{"compound": "gas-phase reaction SiCl3(OSiMe3) → SiCl3 + OSiMe3", "method": "a collision-limit estimate on r2SCAN-D4//PBE0-D3(BJ)", "remark": "not checked against measurements", "log10 k∞ (s⁻¹), upper bound, 200 °C": -39.5, "log10 k∞ (s⁻¹), upper bound, 300 °C": -29.2, "log10 k∞ (s⁻¹), upper bound, 400 °C": -21.9}
{"compound": "gas-phase reaction WF5(NMe2) → WF5 + NMe2", "method": "a collision-limit estimate on r2SCAN-D4//PBE0-D3(BJ)", "remark": "not checked against measurements", "log10 k∞ (s⁻¹), upper bound, 200 °C": -14.3, "log10 k∞ (s⁻¹), upper bound, 300 °C": -8.3, "log10 k∞ (s⁻¹), upper bound, 400 °C": -4.1}